DFT results

crystal  system  method  remark  desorption energy of the etch product [eV]
fluorinated (-111)-oriented slab of monoclinic HfO2 with 18.3 × 10¹⁴ fluorine atoms per cm²  reaction HfH3* + F* → Hf vacancy + HfH3F(g) at a top Hf atom (originally bonded to 6 F; already out on the surface, 6.3 Å from its lattice site), 1.31 nm² supercell with the surface rebuilt  HSE06-D3(BJ)//r2SCAN+rVV10  not checked against measurements; includes a rearrangement of the surface; the surface has many rebuilt forms, and lower ones may exist; the surface is metastable, as it has a lower form  3.42